Computed values

r2SCAN with HSE06 band edges run on 4H-germanium, substitutional Ga (Ga_Ge), site 4f at 1/3 2/3 0.16, in the growth that favours it most finished: formation energy with the Fermi level at midgap = -0.20 eV
r2SCAN+rVV10 with HSE06 band edges run on Ba3 S4 Sn1 Te1 (Cmcm, #63), Te-site F (F_Te), in the growth that favours it most finished: formation energy with the Fermi level at midgap = 1.55 eV
r2SCAN+rVV10 with HSE06 band edges run on SbS2 (C2/m), S vacancy, site 4i at 0.42 0 0.45, in the growth that favours it most finished: formation energy with the Fermi level at midgap = 0.39 eV
r2SCAN with HSE06 band edges run on Ag1 Ca1 S3 Sc1 (P2₁/m, #11), S vacancy defect (Vac_S), site 2e at 0.69 0.25 0.96, in the growth that favours it most (remark: further charges may be stable; From another starting structure this defect rearranged the whole cell, so a lower form exists, its energies are upper limits, and its levels may be wrong) finished: formation energy with the Fermi level at midgap = 1.04 eV
r2SCAN with HSE06 band edges run on zinc silicate-II, Zn-site Al (Al_Zn), in the growth that favours it most finished: formation energy with the Fermi level at midgap = -0.45 eV
r2SCAN+rVV10 with HSE06 band edges run on HgGa4Sb4Te (R3m), Ga on Hg's site, in the growth that favours it most finished: formation energy with the Fermi level at midgap = 0.07 eV
r2SCAN+rVV10 with HSE06 band edges run on tritin tetroxide (Sn₃O₄) (P2₁/c, #14), O-site F (F_O), site 4e at 0.23 0.68 0.5, in the growth that favours it most finished: formation energy with the Fermi level at midgap = 0.42 eV
r2SCAN with HSE06 band edges run on TbSF (P4/nmm), Pr on Tb's site, in the growth that favours it most finished: formation energy with the Fermi level at midgap = 0.10 eV
r2SCAN with HSE06 band edges run on β-niobium oxynitride, N interstitial (Nᵢ), in equilibrium with the phases into which the crystal would decompose (remark: further charges may be stable) finished: formation energy with the Fermi level at midgap = 4.61 eV
r2SCAN+rVV10 with HSE06 band edges run on Ag1 Ca1 La1 Te3 (P2₁/m, #11), Ca vacancy defect (Vac_Ca), in the growth that favours it most finished: formation energy with the Fermi level at midgap = 1.18 eV
r2SCAN+rVV10 with HSE06 band edges run on La10 Se19 (P4₂/n, #86), Se-site As (As_Se), site 8g at 0.07 0.61 0.75, in the growth that favours it most (remark: further charges may be stable) finished: formation energy with the Fermi level at midgap = 0.15 eV
r2SCAN with HSE06 band edges run on GeAs2O4 (P21/c), Er on Ge's site, in the growth that favours it most finished: formation energy with the Fermi level at midgap = 1.17 eV
r2SCAN with HSE06 band edges run on double perovskite Ba₂ScTaO₆, O-site F (F_O), in the growth that favours it most (remark: further charges may be stable) finished: formation energy with the Fermi level at midgap = -0.96 eV
r2SCAN with HSE06 band edges run on Cd1 Se4 Zn3 (P4̄3m, #215), Zn-on-Cd antisite (Zn_Cd), in the growth that favours it most finished: formation energy with the Fermi level at midgap = -0.10 eV
r2SCAN+rVV10 with HSE06 band edges run on C16H17N3O4 (P-1), O vacancy, site 2i at 0.39 0.95 0.74, in equilibrium with the phases into which the crystal would decompose (remark: Its formation energy is below zero at every Fermi level, so either the crystal takes up this defect in bulk, or a competing phase that would limit it isn't listed) finished: formation energy with the Fermi level at midgap = -0.81 eV
r2SCAN with HSE06 band edges run on T2-MgAl₂C₂ (P3̄m1, #164), C interstitial (Cᵢ), in the growth that favours it most finished: formation energy with the Fermi level at midgap = 3.87 eV